First-principles data

At the rev-vdW-DF2//r2SCAN+rVV10 level, the reaction Mo(CO)6 → MoC6O6(NH2)* (in which the surface's Si-N bond parts, with what it took from the surface in brackets) at a full inhibitor layer of 2,2,6,6-tetramethyl-3,5-heptanedione (enol) (bound by Hthd + NH2* → C11H19O2* + NH3; 1.7 per nm²) on a-Si3N4 slab terminated by NH2 (4.3 nm⁻²) and NH (4.3 nm⁻²) (1.16 nm² supercell) (remark: not checked against measurements; from a constrained structure, not a true saddle; its edge-sharing tetrahedra may be unusually reactive; one patch of a glass that a learned potential made; the slab has a lower form) shows a transition-state energy (relative to the separated reactants) of 4.37 eV, an activation barrier (from the adsorbed state) of 4.71 eV and a shift of the transition-state energy by the inhibitor (inhibited less uninhibited surface, each at its best site) of 3.33 eV.

According to HSE06-D3(BJ)//r2SCAN+rVV10, the reaction [C4H9O3P]H* + MoCl5 → [C4H9O3P]MoCl4* + HCl at a full inhibitor layer of butylphosphonic acid (bound by BuPO3H2 + OH* → PC4H10O3* + H2O; 1.4 per nm²), less one molecule per cell, on amorphous WO3 with 4.1 OH per nm² (a model of tungsten's native oxide) (1.46 nm² cell) (remark: not checked against measurements; from a constrained structure, not a true saddle; one patch of a glass that a learned potential made; the true top may be higher) has a transition-state energy (relative to the separated reactants) of -0.63 eV and an activation barrier (from the adsorbed state) of 0.69 eV.

According to rev-vdW-DF2//r2SCAN+rVV10, the reaction Hf(NMe2)4 → Hf(NMe2)3* + NMe2* (Hf(NMe2)4 = tetrakis(dimethylamido)hafnium) at a full inhibitor layer of methanesulfonic acid (bound by MeSO3H → CH3SO3* + ½ H2; 5.4 per nm²) on clean Cu(111) surface (1.48 nm² supercell) (remark: not checked against measurements; a lower path may exist; the inhibitors move aside, over an unknown barrier; the reference layer relaxed to a lower form) has a transition-state energy (relative to the separated reactants) of 1.43 eV and an activation barrier (from the adsorbed state) of 1.97 eV.

According to r2SCAN on r2SCAN+rVV10 geometries, the reaction Si-N + H2O → Si-OH + H-N of one molecule with one Si-N bond in amorphous Si2N2O (at one 1.75 Å bond picked as typical, with the attacked Si bonded to 1 O and 3 N, and the leaving N to 3 Si at angles of 87° and 134° to the bond) (remark: barely checked against measurements; a learned potential made the glass; probably about 0.2 eV too low, to judge by coupled cluster on molecules; the attacked bond doesn't fully break) has a transition-state energy (relative to the free gas and the empty glass) of 2.73 eV.